First-principles data

* RbNaBe2F6 [I4/mmm, no. 139]: DFT-r2SCAN net magnetic moment 0.0 μB per atom
* Rb2FeAuF6 [C2/m, no. 12]: r²SCAN+U net magnetic moment 0.0 μB per atom
* BaHgGe2Se6 [P1, no. 1]: r²SCAN+rVV10 net magnetic moment 0.0 μB per atom
* Ir6Sn5B2 [P-62m, no. 189]: DFT-PBE net magnetic moment 0.0 μB per atom